Q: What does RPBE//r2SCAN+rVV10 give for the reaction O-H* + SiH(NMe2)3 → O-SiH(NMe2)2* + HNMe2 (first ligand exchange) on wurtzite ZnO(10-10) surface, hydroxylated to 3.0 terminal OH nm⁻² and 3.0 bridging OH nm⁻², with 3.0 H2O nm⁻² (cell cross-section 1.34 nm² parallel to the surface) (remark: r2SCAN+rVV10 missed its lab check on barriers; a higher saddle may lie on the way; a lower path may exist; the by-product is still bonded)?
A: The reverse barrier height with respect to the products in their adsorbed state is 0.35 eV.

Task: estimate the RPBE//r2SCAN+rVV10 result for the etch step (*N)2(*NH)SiF + HF(g) + HF(g) → (*N)2SiF2 + *NH2 + HF(g) (HF breaking the Si-N back bond (to *NH), with a second HF as the proton's relay) on amorphous Si3N4 functionalized with NH2 (4.3/nm²) and NH (4.3/nm²) (Si site with initial bond lengths Si-F 1.61 Å and Si-N 1.70, 1.78, 1.82 Å, breaking the 1.70 Å bond, 1.16 nm² cell) (remark: r2SCAN+rVV10 missed its lab check on barriers; a higher saddle may lie on the way; its edge-sharing tetrahedra may be unusually reactive; one patch of a glass that a learned potential made; one site of one small amorphous model; the path runs on past a lower adduct; the saddle covers only a later part of the step; the saddle covers only part of the step; the surface is metastable, as it has a lower form).
Answer: reverse barrier from an intermediate 0.34 eV

Task: estimate the RPBE//r2SCAN+rVV10 result for the etch step *HfBr2 + HBr(g) → *HfBr2-Br + H (on 1 O), where Br is shared with Hf (HBr splitting its H-Br bond; once the site has reacted with 2 HBr) on m-HfO2(001), clean surface (simulation cell with a 1.06 nm² cross-section parallel to the surface) (remark: not checked against measurements; other bonds change too; the product isn't quite the equation's; the surface is metastable, as it has a lower form).
Answer: E_b,rev 0.93 eV

Q: What does HSE06-D3(BJ)//r2SCAN+rVV10 give for the reaction O-Zr(NMe2)3* + H2O → O-Zr(NMe2)2(OH)* + HNMe2 (co-reactant's ligand exchange; following O-H* + Zr(NMe2)4 → O-Zr(NMe2)3* + HNMe2; the grafted Zr is bonded to two O and one OH of the surface) on a-Ta2O5 with 4.7 OH/nm² (cell cross-section 1.27 nm² parallel to the surface) (remark: r2SCAN+rVV10 missed its lab check on barriers; a higher saddle may lie on the way; one patch of a glass that a learned potential made; other bonds change too; the reference surface relaxed to a lower form; the starting fragment isn't quite the equation's)?
A: The reverse barrier height with respect to the products in their adsorbed state is 1.77 eV and the overall reaction barrier, maximum energy rise from any state to a subsequent state, including product desorption is 0.88 eV.

Q: What does r2SCAN give for an O vacancy near the interface of HfO2 on GaN(0001) (2.5 Å into the amorphous HfO2 from interface 1, the Ga face, (0001), of GaN against HfO2, total charge +1, reaction: H in the O vacancy → the vacancy + H on a nearby anion) (remark: one path at one site in one model; the end is hardly a minimum; not checked against measurements)?
A: The E_TS − E_FS is 0.03 eV and the energy of reaction (final minus initial state) is 2.34 eV.

Task: estimate the HSE06-D3(BJ)//r2SCAN+rVV10 result for the etch step (*O)SiF3 + HCl(g) + NH3(g) → *OH + NH3(g) + SiClF3(g) (HCl breaking the last Si-O back bond, with NH3 as the proton's relay; once the site has reacted with 2 HF) on α-cristobalite SiO2 cut along the (101) plane and hydroxylated to 4.9 Q³ Si–OH groups per nm² (computational cell spanning 1.63 nm² in the surface plane) (remark: r2SCAN+rVV10 missed its lab check on barriers; a higher saddle may lie on the way; the saddle covers only a later part of the step; the saddle covers only part of the step).
Answer: reverse barrier from an intermediate 0.47 eV

Task: estimate the HSE06 result for an O vacancy near the interface of Al2O3 on cation-terminated In0.5Ga0.5As(001) (0.0 Å into the amorphous Al2O3 from interface 2, the lower cation-terminated (001) face of In0.5Ga0.5As against Al2O3, total charge +1, reaction: H in the O vacancy → the vacancy + H on a nearby anion) (remark: one path at one site in one model; the products have a lower arrangement; not checked against measurements).
Answer: E_TS − E_FS 0.78 eV and energy of reaction (final minus initial state) 1.14 eV

Task: estimate the HSE06-D3(BJ)//r2SCAN+rVV10 result for the etch step *GaCl2 + *N + HF(g) + HF(g) → *GaCl2-F + *N-H + HF(g), where F is shared with Ga and Ga (HF splitting its H-F bond over GaCl2 and N, with a second HF as the proton's relay) on GaN(0001) with 75 % Cl coverage relative to top-layer Ga (simulation cell with a 1.05 nm² cross-section parallel to the surface) (remark: not checked against measurements; a higher saddle may lie on the way; other bonds change too; the polar slab has an unscreened field; the product isn't quite the equation's; the saddle covers only a later part of the step; the saddle covers only part of the step).
Answer: reverse barrier from an intermediate 0.77 eV

Task: estimate the rev-vdW-DF2//r2SCAN+rVV10 result for the etch step (*Ge)GeF3 + H2O(g) → *GeH + GeF3(OH)(g) (H2O breaking the last Ge-Ge back bond; once the site has reacted with 2 F2) on Ge(110) with a single fluorine atom chemisorbed on each first-layer germanium atom (computational cell spanning 1.36 nm² in the surface plane) (remark: r2SCAN+rVV10 missed its lab check on barriers; a higher saddle may lie on the way; may include the relief of strain in an etched pit; other bonds change too; the saddle covers only a later part of the step; the saddle covers only part of the step).
Answer: energy barrier for the back reaction from the adsorbed product complex 0.79 eV

Task: estimate the RPBE//r2SCAN+rVV10 result for the etch step (*Si)SiI3 → *SiI + SiI2(g) (SiI2 leaving; once the site has reacted with 2 HI) on H-Si(100) surface (2×1, 1 H on each dimer atom) (computational cell spanning 1.18 nm² in the surface plane) (remark: r2SCAN+rVV10 missed its lab check on barriers; may include the relief of strain in an etched pit).
Answer: energy barrier for the back reaction from the adsorbed product complex 0.74 eV

Q: What does r2SCAN+rVV10 give for the etch step *TiCl2 + HCl(g) → *TiCl2-Cl + H (on 1 O), where Cl is shared with Ti (HCl splitting its H-Cl bond) on chlorinated rutile TiO2(110) surface with 2.6 terminal and 2.6 bridging Cl atoms per nm² (starting coordination of one Ti at the site: 4 O at 1.83, 1.84, 1.96, 2.01 Å + 2 Cl at 2.47, 2.50 Å, A_cell = 1.15 nm²) (remark: not checked against measurements; a higher saddle may lie on the way; includes the strain of a crowded layer; other bonds change too; sensitive to the slab's thickness; the product isn't quite the equation's; the saddle covers only a later part of the step; the saddle covers only part of the step)?
A: The E_b,rev is 0.89 eV.

Q: What does HISS give for a non-defective N atom near the Si4O5N2/Si(001) interface (0.6 Å into the Si from interface 1, total charge +1, reaction: H in a bond of the channel → H on the interface's N) (remark: one path at one site in one model; the products have a lower arrangement; not checked against measurements)?
A: The E_TS − E_FS is 1.36 eV and the energy of reaction (final minus initial state) is 0.22 eV.

Task: estimate the rev-vdW-DF2//r2SCAN+rVV10 result for the ligand transfer O* + MoF6 → O-MoF5* + F*, which hands F to a top Mg atom (originally bonded to 5 O) on pristine MgO(100) surface (simulation cell with a 1.41 nm² cross-section parallel to the surface) (remark: not checked against measurements; a higher saddle may lie on the way; a lower path may exist; includes a rearrangement of the surface; its electronic state is in doubt; the path was followed in a higher electronic state).
Answer: E_b,rev 0.25 eV

Task: estimate the r2SCAN result for a Si dangling bond (backed by one Ge, one O and one Si) near the interface of SiO2 on Si0.5Ge0.5(001) strained to Si (0.7 Å into the Si0.5Ge0.5 from interface 2, total charge 0, reaction: Si-H + H′2 → Si-H′ + HH′) (remark: one path at one site in one model; the products have a lower arrangement; the same calculation in HSE06 missed its lab check).
Answer: E_TS − E_FS 1.39 eV

Q: What does RPBE//r2SCAN+rVV10 give for the reaction Ti(NMe2)4 → Ti(NMe2)3* + NMe2* (dissociative adsorption) on Ru(0001), with a quarter layer of O in hcp hollows (2×2) (1.01 nm² cell) (remark: r2SCAN+rVV10 missed its lab check on barriers; a higher saddle may lie on the way; crowded by its periodic images; other bonds change too; the saddle covers only a later part of the step; the saddle covers only part of the step)?
A: The energy barrier of the reverse step is 0.18 eV.

Task: estimate the r2SCAN+rVV10 result for a Si dangling bond with back-bonds to two Si and one Ge near the interface between the HfO2/SiO2 bilayer and Si0.75Ge0.25(001) pseudomorphic to Si (0.4 Å into the Si0.75Ge0.25 from interface 1, the upper (001) face of Si0.75Ge0.25 against SiO2, total charge 0, reaction: Si-H + H2O → Si-OH + H2) (remark: one path at one site in one model; more than one step, with one saddle converged; the products have a lower arrangement; not checked against measurements).
Answer: E_TS − E_FS 1.46 eV

Q: What does HSE06-D3(BJ)//r2SCAN+rVV10 give for the etch step *AsH2 + *AsH → *As + AsH3(g) (AsH3 forming from AsH2 and a neighbouring AsH; once the site has reacted with 3 HCl) on clean In0.5Ga0.5As(110) (computational cell spanning 1.46 nm² in the surface plane) (remark: not checked against measurements; a higher saddle may lie on the way; the alloy is an ordered stand-in; the initial surface may have a lower form; the product's form varies between like surfaces; the saddle covers only a later part of the step; the saddle covers only part of the step)?
A: The energy barrier for the back reaction from the adsorbed product complex is 0.63 eV.

Q: What does rev-vdW-DF2//r2SCAN+rVV10 give for the etch step (*Si)Si(OH)3 + H2O(g) → *SiH + Si(OH)4(g) (H2O breaking the last Si-Si back bond; once the site has reacted with 2 H2O) on dimerized Si0.5Ge0.5(100)-(2×1) with all dimer atoms singly capped by hydrogen (Si center with initial d(Si–O) = 1.63, 1.64, 1.64 Å and d(Si–Si) = 2.35 Å, breaking the 2.35 Å bond, cell area 1.22 nm²) (remark: r2SCAN+rVV10 missed its lab check on barriers; may include the relief of strain in an etched pit; one random arrangement of the alloy)?
A: The energy barrier for the back reaction from the adsorbed product complex is 2.17 eV.

Task: estimate the r2SCAN result for Ge DB with Ge_2O backbonding near the GeO2/Ge(001) interface (0.9 Å into the Ge from interface 1, total charge 0, reaction: among the atoms of Ge-H + HCl, a step that breaks Ge-H and O-H and forms Ge-Cl and H-H) (remark: one path at one site in one model; a more direct path may be much lower; the products have a lower arrangement; not checked against measurements).
Answer: E_TS − E_FS 0.15 eV

Task: estimate the RPBE//r2SCAN+rVV10 result for the reaction O-H* + (O)2SiH(NMe2)* → (O)3SiH* + HNMe2 (later ligand exchange; following O-H* + SiH(NMe2)3 → O-SiH(NMe2)2* + HNMe2 and then O-H* + O-SiH(NMe2)2* → (O)2SiH(NMe2)* + HNMe2; the grafted Si is bonded to two O of the surface) on hydroxylated α-Al2O3(0001) surface with 15.3 nm⁻² of bridging OH (calculated in a cell of 1.37 square nanometers) (remark: r2SCAN+rVV10 missed its lab check on barriers; a higher saddle may lie on the way; the by-product is still bonded).
Answer: back-reaction barrier from the surface-bound products 0.82 eV

Q: What does RPBE//r2SCAN+rVV10 give for the reaction O-H* + InMe3 → O-InMe2* + CH4 (first ligand exchange) on hydroxylated hexagonal La2O3(0001) surface with 10.0 OH/nm² (cell cross-section 1.20 nm² parallel to the surface) (remark: r2SCAN+rVV10 missed its lab check on barriers; other bonds change too)?
A: The reverse barrier height with respect to the products in their adsorbed state is 1.49 eV.

Task: estimate the HSE06 result for a near-interface Si dangling bond with two O and one Si back-bonds at SiO2 on Si(110) (1.4 Å into the amorphous SiO2 from interface 1, total charge 0, reaction: Si• + NH3 → Si-NH2 + H) (remark: one path at one site in one model; the bonds that change differ from those named; the released atom ends up bonded, not free; only one step of a longer route, starting from an intermediate; not checked against measurements).
Answer: E_TS − E_FS 0.50 eV

Q: What does ωB97M-V//r2SCAN+rVV10 give for the reaction Mg(C5H5)2(g) + H* → MgC5H5* + C5H6(g) (exchange with a surface group; the molecule's C atom bonds to the surface group's H atom, and the rest of the molecule stays on the surface) at a surface N adatom on H-covered AlN(0001)-2×2 with N adatoms (1.00 nm² cell) (remark: not checked against measurements; a higher saddle may lie on the way; the saddle covers only a later part of the step; the saddle covers only part of the step)?
A: The reverse barrier height with respect to the products in their adsorbed state is 0.78 eV.

Q: What does HISS give for an O vacancy close to the SiO2/Al0.25Ga0.75N interface for the two polar orientations of Al0.25Ga0.75N (1.4 Å into the amorphous SiO2 from interface 1, the metal face, (0001), of Al0.25Ga0.75N against SiO2, total charge +1, reaction: H in the O vacancy → the vacancy + H on a nearby anion) (remark: one path at one site in one model; the products have a lower arrangement; not checked against measurements)?
A: The E_TS − E_FS is 1.96 eV and the energy of reaction (final minus initial state) is 1.34 eV.